{"formula": "Bi2O2Se", "sg": "I4/mmm", "case": "(001) slab", "xc": "r2SCAN+rVV10", "E_vac − E_CBM with the slab's XC functional [eV]": 4.66, "IP from the functional used for the slab [eV]": 5.52, "experiment": "Bi2O2Se (I4/mmm): ionisation energy = 5.1 eV (n-type, valence band level)"}
{"formula": "CuNa2O2Tl", "sg": "I4/mmm", "case": "(112) slab", "xc": "r2SCAN+rVV10", "E_vac − E_CBM with the slab's XC functional [eV]": 2.87, "IP from the functional used for the slab [eV]": 3.18}